compound & symmetry & system & measured & method & remark & result \\
\hline
Ba₂ZrPbO₆ & No. 225 & - & - & r2SCAN+rVV10 & - & conduction-band effective mass 0.37 m0 \\
ice VIII (H2O) & I41/amd & - & - & DFT (r2SCAN) & doubtful: it includes the strain energy of another functional's geometry & ΔE (vs. C2221 phase) -35.94 meV atom⁻¹ \\
SnSi3O8 & P3 & - & - & DFT (PBEsol) & - & cell volume per atom 17.6 A^3/atom \\
CaZrP₂ & No. 166 & - & - & DFT (PBE) & - & formation enthalpy -1.31 eV/atom \\
CdZnGe2O6 & R3 & - & - & WC & - & conduction-band effective mass 0.21 m0 \\
GeSb₂S₄ & No. 160 & - & - & hybrid DFT (HSE06) & - & computed minimum direct band gap 0.386 eV \\
BaSnTi₂O₆ & No. 123 & - & - & DFT (PBE) & doubtful & conduction-band effective mass 0.63 m0 \\
ScYN2 & P3m1 & - & - & PET-MAD-S 1.6 (machine-learned potential) & - & Hill shear modulus 49.13 GPa; Hill Young's modulus EH 129.2 GPa; stiffness matrix element C11 180.1 GPa; stiffness matrix element C12 137.3 GPa; stiffness matrix element C13 84.35 GPa; stiffness matrix element C33 124.0 GPa \\
HfSnO₄ & No. 115 & under 15 GPa & - & MACE-MPA-0 (machine-learned potential) & - & cell volume per atom 10.7 A^3/atom \\
wurtzite InP & P63mc & - & InP (F-43m): electronic permittivity 9.6 (300 K) & DFT (PBEsol) & doubtful & orientationally averaged electronic relative permittivity εr,∞ 10.93 \\
LaYO3 & P3m1 & +1% biaxial strain in the (0001) plane & - & DFT (PBE) & - & computed minimum direct band gap 4.388 eV \\
CuC₅N₃H₄S & No. 4 & - & - & hybrid DFT (HSE06) & - & computed band gap Eg 2.53 eV \\